Simulation summary

[transition-state theory on rev-vdW-DF2//r2SCAN+rVV10] bare TiN(100), reaction MoF6 → MoF5* + F* at a full inhibitor layer of 3-hexyne (bound by hexyne → C6H9* + ½ H2; 2.8 per nm²), 1.78 nm² cell, gas at 10 Pa (remark: not checked against measurements; its electronic state is in doubt; no saddle was found; the product can fall back, so it assumes a further step that takes 1 s; the products lie above the transition state; with estimated vibrations): log10 of the site-normalised net rate (s⁻¹) at 250 °C, parallel reactions not considered = 0.8, log10 of the site-normalised net rate (s⁻¹) at 400 °C, parallel reactions not considered = 0.6, log10 of the site-normalised net rate (s⁻¹) at 550 °C, parallel reactions not considered = 0.5
[transition-state theory on optB88-vdW//r2SCAN+rVV10] a-HfO₂ with a surface OH coverage of 6.7 per nm², reaction O-[C5H13O2Si]* + Ru(EtCp)2 → O-Ru(EtCp)* + [C5H13O2Si]EtCp* (Ru(EtCp)2 = bis(ethylcyclopentadienyl)ruthenium) at a full inhibitor layer of trimethoxy(propyl)silane (bound by Si(nPr)(OMe)3 + H* → SiC5H13O2* + CH4O; 2.5 per nm²), less one molecule per cell,, at a gas pressure of 10 Pa, in a 1.19 nm² simulation cell (remark: not checked against measurements; from a constrained structure, not a true saddle; one patch of a glass that a learned potential made; the final products' energy is unknown; with estimated vibrations): log10 of the site-normalised net rate (s⁻¹) at 150 °C, parallel reactions not considered = -54.2, log10 of the site-normalised net rate (s⁻¹) at 250 °C, parallel reactions not considered = -44.1, log10 of the site-normalised net rate (s⁻¹) at 350 °C, parallel reactions not considered = -37.3
[transition-state theory on r2SCAN+rVV10] Mo (110), bare, reaction [C2H5O]* + HfCl4 → Cl* + [C2H5O]HfCl3 at a full inhibitor layer of ethanol (bound by EtOH → C2H5O* + ½ H2; 5.9 per nm²), less one molecule per cell,, at a gas pressure of 10 Pa, in a 1.54 nm² simulation cell (remark: not checked against measurements; from a constrained structure, not a true saddle; its electronic state is in doubt; the reference layer relaxed to a lower form; the top may be a constrained point on the way into the layer; with estimated vibrations): log10 of the site-normalised net rate (s⁻¹) at 150 °C, parallel reactions not considered = -2.2, log10 of the site-normalised net rate (s⁻¹) at 250 °C, parallel reactions not considered = -1.8, log10 of the site-normalised net rate (s⁻¹) at 350 °C, parallel reactions not considered = -1.4
[transition-state theory on r2SCAN+rVV10] bare W(110), reaction ZrCl4 → ZrCl3* + Cl* at a full inhibitor layer of butanethiol (bound by BuSH → C4H9* + S* + ½ H2; 2.7 per nm²), less one molecule per cell,, 1.48 nm² cell, gas at 10 Pa (remark: not checked against measurements; no saddle was found; the product can fall back, so it assumes a further step that takes 1 s; the products lie above the transition state; with estimated vibrations): log10 of the site-normalised net rate (s⁻¹) at 150 °C, parallel reactions not considered = -1.6, log10 of the site-normalised net rate (s⁻¹) at 250 °C, parallel reactions not considered = -1.3, log10 of the site-normalised net rate (s⁻¹) at 350 °C, parallel reactions not considered = -1.1
[transition-state theory on optB88-vdW//r2SCAN+rVV10] a-SiO₂ with a surface OH coverage of 4.1 per nm², reaction [C11H19O2]* + RuO4 → [C11H19O2]O2RuO2* at a full inhibitor layer of 2,2,6,6-tetramethyl-3,5-heptanedione (enol) (bound by Hthd + OH* → C11H19O2* + H2O; 1.4 per nm²), at a gas pressure of 10 Pa, in a 1.45 nm² simulation cell (remark: not checked against measurements; one patch of a glass that a learned potential made; the product can fall back, so it assumes a further step that takes 1 s; the reference layer relaxed to a lower form; the slab has a lower form; with estimated vibrations): log10 of the site-normalised net rate (s⁻¹) at 150 °C, parallel reactions not considered = -1.2, log10 of the site-normalised net rate (s⁻¹) at 250 °C, parallel reactions not considered = -3.1, log10 of the site-normalised net rate (s⁻¹) at 350 °C, parallel reactions not considered = -4.5
[transition-state theory on optB88-vdW//r2SCAN+rVV10] amorphous-like RuO₂ layer on Ru(0001) with 3.8 surface OH per nm² (modelling Ru's native oxide), reaction SiMe3(NMe2) → C5H14NSi* + H* (by C-H scission; SiMe3(NMe2) = (dimethylamino)trimethylsilane), at a gas pressure of 10 Pa, in a 1.57 nm² simulation cell (remark: r2SCAN+rVV10 missed its lab check on sticking probabilities; a by-product's leaving isn't counted; includes a change of the surface's moments; includes a rearrangement of the surface; its electronic state is in doubt; one patch of a glass that a learned potential made; with estimated vibrations): log10 of the site-normalised net rate (s⁻¹) at 150 °C, parallel reactions not considered = 0.9, log10 of the site-normalised net rate (s⁻¹) at 250 °C, parallel reactions not considered = 1.2, log10 of the site-normalised net rate (s⁻¹) at 350 °C, parallel reactions not considered = 0.9, log10 of the site-normalised net rate (s⁻¹) at 450 °C, parallel reactions not considered = 0.1
[transition-state theory on optB88-vdW//r2SCAN+rVV10] amorphous Si₃N₄ surface with 4.3 F atoms and 4.3 NH groups per nm², reaction HfCl4 → HfCl3* + Cl* (opening one of the surface's Si-N bonds), at a gas pressure of 10 Pa, in a 1.16 nm² simulation cell (remark: r2SCAN+rVV10 missed its lab check on sticking probabilities; its edge-sharing tetrahedra may be unusually reactive; one patch of a glass that a learned potential made; the product can fall back, so it assumes a further step that takes 1 s; the saddle covers only part of the step; the slab has a lower form; with estimated vibrations): log10 of the site-normalised net rate (s⁻¹) at 150 °C, parallel reactions not considered = -8.5, log10 of the site-normalised net rate (s⁻¹) at 250 °C, parallel reactions not considered = -9.6, log10 of the site-normalised net rate (s⁻¹) at 350 °C, parallel reactions not considered = -10.3, log10 of the site-normalised net rate (s⁻¹) at 450 °C, parallel reactions not considered = -10.8
[transition-state theory on optB88-vdW//r2SCAN+rVV10] bare Ru(0001), reaction Hf(NMe2)4 → Hf(NMe2)3* + NMe2* (Hf(NMe2)4 = tetrakis(dimethylamido)hafnium) at a full inhibitor layer of benzaldehyde (bound by benzaldehyde → C7H5O* + ½ H2; 2.5 per nm²), 1.57 nm² cell, gas at 10 Pa (remark: not checked against measurements; an unconfirmed saddle; the inhibitors move aside, over an unknown barrier; the product can fall back, so it assumes a further step that takes 1 s; with estimated vibrations): log10 of the site-normalised net rate (s⁻¹) at 150 °C, parallel reactions not considered = -19.0, log10 of the site-normalised net rate (s⁻¹) at 250 °C, parallel reactions not considered = -19.1, log10 of the site-normalised net rate (s⁻¹) at 350 °C, parallel reactions not considered = -19.2
[transition-state theory on optB88-vdW//r2SCAN+rVV10] Cu (111), bare, reaction SiH3(NSi2H6) → SiH3* + NSi2H6*, at a gas pressure of 10 Pa, in a 0.88 nm² simulation cell (remark: r2SCAN+rVV10 missed its lab check on sticking probabilities; the product can fall back, so it assumes a further step that takes 1 s; with estimated vibrations): log10 of the site-normalised net rate (s⁻¹) at 150 °C, parallel reactions not considered = -14.6, log10 of the site-normalised net rate (s⁻¹) at 250 °C, parallel reactions not considered = -14.7, log10 of the site-normalised net rate (s⁻¹) at 350 °C, parallel reactions not considered = -14.8, log10 of the site-normalised net rate (s⁻¹) at 450 °C, parallel reactions not considered = -14.8
[transition-state theory on rev-vdW-DF2//r2SCAN+rVV10] Si0.5Ge0.5(100), with OH on each dimer's Si and H on its Ge, on alternate sides of the row, reaction BuSH → SBu* + H* (by S-H scission, opening one of the surface's Si-Ge bonds; BuSH = butanethiol), at a gas pressure of 10 Pa, in a 1.22 nm² simulation cell (remark: this method missed its lab check on sticking probabilities; one random arrangement of the alloy; the product can fall back, so it assumes a further step that takes 1 s): log10 of the site-normalised net rate (s⁻¹) at 150 °C, parallel reactions not considered = -7.7, log10 of the site-normalised net rate (s⁻¹) at 250 °C, parallel reactions not considered = -7.5, log10 of the site-normalised net rate (s⁻¹) at 350 °C, parallel reactions not considered = -8.5, log10 of the site-normalised net rate (s⁻¹) at 450 °C, parallel reactions not considered = -9.2
[transition-state theory on optB88-vdW//r2SCAN+rVV10] a-Al₂O₃ with a surface OH coverage of 7.2 per nm², reaction O-H* + MoCl5 → O-MoCl4* + HCl at a full inhibitor layer of phenol (bound by phenol + OH* → C6H5O* + H2O; 3.6 per nm²), at a gas pressure of 10 Pa, in a 1.11 nm² simulation cell (remark: not checked against measurements; from a constrained structure, not a true saddle; one patch of a glass that a learned potential made; the slab has a lower form; with estimated vibrations): log10 of the site-normalised net rate (s⁻¹) at 250 °C, parallel reactions not considered = -15.7, log10 of the site-normalised net rate (s⁻¹) at 400 °C, parallel reactions not considered = -12.8, log10 of the site-normalised net rate (s⁻¹) at 550 °C, parallel reactions not considered = -10.9
[transition-state theory on optB88-vdW//r2SCAN+rVV10] hydroxylated m-ZrO₂(-111) with 4.5 bridging OH/nm², reaction [C5H7O2]* + MoO2Cl2 → Cl* + [C5H7O2]MoO2Cl* at a full inhibitor layer of acetylacetone (enol) (bound by Hacac + OH* → C5H7O2* + H2O; 3.0 per nm²), less one molecule per cell,, at a gas pressure of 10 Pa, in a 1.33 nm² simulation cell (remark: not checked against measurements; the product can fall back, so it assumes a further step that takes 1 s; the reference layer relaxed to a lower form; with estimated vibrations): log10 of the site-normalised net rate (s⁻¹) at 250 °C, parallel reactions not considered = -9.2, log10 of the site-normalised net rate (s⁻¹) at 400 °C, parallel reactions not considered = -10.5, log10 of the site-normalised net rate (s⁻¹) at 550 °C, parallel reactions not considered = -11.2